formula; case; method; peak pull-back force F_max(H) [eV/Å]; vertical distance risen by H at the point of strongest force [Å]; trajectory angle to the surface normal upon detachment of the hydrogen [deg]; tangential kinetic energy of the hydrogen atom as it breaks free of the surface [eV]; kinetic energy E_k of the slab as the hydrogen atom comes free of the surface [eV]; maximum slab-atom displacement d_max as the H clears the surface [Å]
initially clean Mo(110) with 14.3 H atoms added per nm²; recoil ejection of H from the surface, outermost H atom with 3 H-Mo bonds to the surface, 3.303 eV recoil along the outward surface normal, 0.84 nm² cell, 0 K, single trajectory; r2SCAN molecular dynamics; 2.10; 0.98; 25; 0.04; 0.02; 0.04
HF-modified Ge(100) (0.8 HF nm⁻² added to the bare p(2×2) buckled-dimer surface); recoil ejection of H from the surface, single trajectory, H bonded to 1 surface Ge atom and 0.14 Å lower than the highest atom, given 3.259 eV of kinetic energy along the outward normal, 1.28 nm² supercell, T = 0 K; r2SCAN molecular dynamics; 2.67; 0.53; 22; 0.03; 0.02; 0.03
hydrogen-modified silicon (100) (starting surface: clean, p(2×2) asymmetric dimers, amount added: 3.4 atoms/nm²); recoil ejection of H from the surface, PKA: outermost H with 1 H–Si bond to the surface, E_PKA = 3.7 eV, direction: outward normal, cell: 1.18 nm², temperature: 0 K, one trajectory; r2SCAN molecular dynamics; 2.89; 0.53; 27; 0.05; 0.03; 0.08